Crystal	Symmetry	Case	Functional	Remark	Result
SnTaSe<sub>4</sub>	P-3m1	substitutional arsenic impurity at the selenium site (next to 3 Sn), substituted fraction x = 1/16	optB88-vdW	-	mean density of states in a window of roughly ±0.4 eV centred on E<sub>F</sub> 0.400 states/eV per atom
AlInAsSb	R3m	substitutional silicon impurity at the arsenic site, doped with 25% silicon	PBEsol	-	mean density of states in a window of roughly ±0.4 eV centred on E<sub>F</sub> 0.446 states/eV per atom
Co<sub>7</sub>Ti<sub>4</sub>Ge<sub>6</sub>	Im-3m	neutral titanium vacancy defect, 34-atom host supercell	PBEsol	-	mean density of states in a window of roughly ±0.4 eV centred on E<sub>F</sub> 0.633 states/eV per atom
Ta5Si3	Fmmm	neutral Ta-on-Si antisite (10-fold site), 32-atom cell	LDA	-	mean density of states in a window of roughly ±0.4 eV centred on E<sub>F</sub> 0.410 states/eV per atom
Co<sub>2</sub>YGe<sub>2</sub>	I4/mmm	substitutional arsenic impurity at the germanium site, substituted fraction x = 1/10	rev-vdW-DF2	doubtful: the average over energy may be far from the value at the Fermi level itself, and can even change the other way	mean density of states in a window of roughly ±0.4 eV centred on E<sub>F</sub> 0.675 states/eV per atom
ZrVAl6	P4/mmm	neutral Al-on-V antisite, 32-atom cell	PBE+rVV10L	-	mean density of states in a window of roughly ±0.4 eV centred on E<sub>F</sub> 0.503 states/eV per atom; spin polarization near E<sub>F</sub> 15.84 %; M<sub>tot</sub> per cell 3.663 μ_B; maximum local spin moment 1.222 μ_B
RuTiO<sub>4</sub>	Cmmm	substitutional indium impurity at the titanium site, substituted fraction x = 1/4	optB86b-vdW	-	mean density of states in a window of roughly ±0.4 eV centred on E<sub>F</sub> 0.620 states/eV per atom
Pt<sub>5</sub>Ca	P6/mmm	substitutional strontium impurity at the calcium site, substituted fraction x = 1/6	PBEsol	-	mean density of states in a window of roughly ±0.4 eV centred on E<sub>F</sub> 0.667 states/eV per atom